reaction Ru(MeCp)2* + H* → Ru(MeCp)* + MeCpH* on Ru(0001), MeCpH: 1-methylcyclopentadiene
functional: optB88-vdW//rev-vdW-DF2
remark: the same calculation in rev-vdW-DF2 missed its lab check; the path may rise further; only an estimate, as no saddle converged
barrier height from the separately adsorbed reactants: 1.40 eV

the reaction CH3C(O)CC(CH2)O* + O* → CH3C(O)CC(CH)O* + OH* on Mo(110)
functional: r2SCAN+rVV10//rev-vdW-DF2
remark: the same calculation in rev-vdW-DF2 missed its lab check
barrier height from the separately adsorbed reactants: 1.56 eV